Simulation summary

Formula & Symmetry & Case & Functional & Result & expt. \\
\hline
Cu & - & - & r2SCAN & lattice parameter a 3.580 angstrom & a = 3.615 Å (fcc) \\
ZnSiP2 & C2 & - & HSE06 & lattice parameter a 5.264 angstrom; lattice constant b 5.264 angstrom; lattice constant c 5.495 angstrom; density 3.389 g/cm³; average nearest-neighbor distance ⟨d$_{NN}$⟩ 2.297 angstrom; mean separation ⟨d⟩ between silicon and its 4 closest neighbors 2.280 angstrom & ZnSiP2 (I-42d): density = 3.39 g/cm³ (X-ray) \\
Ga$_{8}$P$_{5}$Sb$_{3}$ & Pm, no. 6 & - & r2SCAN & lattice parameter a 6.614 angstrom; lattice constant b 4.019 angstrom; lattice constant c 13.95 angstrom & - \\
1T-HfTe2 & P-3m1 & Ca substituting for Hf, 1 in 9 & r²SCAN+D3(BJ) & lattice parameter a 4.007 angstrom; lattice constant c 6.687 angstrom; average distance from the dopant site to its 6 nearest neighbors 3.049 angstrom; ΔV/V (per-atom volumes) 0.534 % & - \\